Q: What does DFT (PBEsol) give for ZrWC (P3m1)?
A: The lowest zone-center optical phonon frequency (negative if imaginary) is 132.4 cm^-1.

Q: What does MACE-MPA-0 (machine-learned potential) give for Ta3NbSe10 (Pm)?
A: The lowest zone-center optical phonon frequency (negative if imaginary) is -28.92 cm^-1.

Task: estimate the SevenNet-0 (machine-learned potential) result for VFeC (P3m1).
Answer: lowest zone-center optical phonon frequency (negative if imaginary) 187.4 cm^-1

Task: estimate the r²SCAN+D3(BJ) result for trigonal Se (P3121) (+2% biaxial strain in the (0001) plane).
Answer: lowest zone-center optical phonon frequency (negative if imaginary) 100.5 cm^-1

Task: estimate the PET-OMAD-S (machine-learned potential) result for LaIrP (I41md, no. 109) ((110) plane strained biaxially by -0.75%).
Answer: lowest zone-center optical phonon frequency (negative if imaginary) -57.71 cm^-1

Task: estimate the vdW-DF-cx result for ZrNbCN (P4/mmm, no. 123).
Answer: lowest zone-center optical phonon frequency (negative if imaginary) 204.6 cm^-1

Task: estimate the DFT (PBEsol) result for an isolated sheet of RuNiCl6.
Answer: lowest zone-center optical phonon frequency (negative if imaginary) 116.6 cm^-1

Task: estimate the PET-OMat-S+D3(BJ) (machine-learned potential) result for HfSSe (P2/m) (+0.5% uniaxial strain along [001]).
Answer: lowest zone-center optical phonon frequency (negative if imaginary) 60.85 cm^-1

Q: What does SevenNet-l3i5 (machine-learned potential) give for ScBi2AlO6 (R3, no. 146)?
A: The lowest zone-center optical phonon frequency (negative if imaginary) is 86.99 cm^-1.

Q: What does DFT (PBEsol) give for lithium hexafluoroarsenate (R-3, no. 148) (cell parameters taken from LiPF6)?
A: The lowest zone-center optical phonon frequency (negative if imaginary) is 118.8 cm^-1, the average high-frequency dielectric constant is 2.141, the polarization-averaged long-wavelength refractive index is 1.463 and the birefringence Δn (ne − no) is 0.002.

Q: What does MACE-MPA-0 (machine-learned potential) give for Co6TaGeSi (P-6, no. 174)?
A: The lowest zone-center optical phonon frequency (negative if imaginary) is -44.73 cm^-1.

Task: estimate the PET-OMat-S (machine-learned potential) result for RhCo6Ni (Pm, no. 6).
Answer: lowest zone-center optical phonon frequency (negative if imaginary) 88.11 cm^-1

Q: What does MACE-MPA-0+D3(BJ) (machine-learned potential) give for cuprite-type silver(I) oxide ((001) plane strained biaxially by +1.6%)?
A: The lowest zone-center optical phonon frequency (negative if imaginary) is 23.17 cm^-1.

Task: estimate the DFT (PBE) result for an isolated sheet of tantalum(IV) sulfide (both in-plane lattice constants changed by -2.4%).
Answer: lowest zone-center optical phonon frequency (negative if imaginary) 228.6 cm^-1

Q: What does MACE-MPA-0 (machine-learned potential) give for Sr2LaNbO6 (I4/m, no. 87)?
A: The lowest zone-center optical phonon frequency (negative if imaginary) is -128.6 cm^-1.

Q: What does PET-MAD-S 1.6+D3(BJ) (machine-learned potential) give for SnSSe (P-3m1, no. 164) (+1.5% equibiaxial strain in (0001), other strain components zero)?
A: The lowest zone-center optical phonon frequency (negative if imaginary) is 25.59 cm^-1.